Calculated properties

Q: What does N12 give for YPdAuZn5 [C2/m, #12] (remark: doubtful: it includes the strain energy of another functional's geometry)?
A: The excess enthalpy over a mechanical mixture of Immm YAu2Zn5 and Immm YPd2Zn5 is -4.533 meV per atom.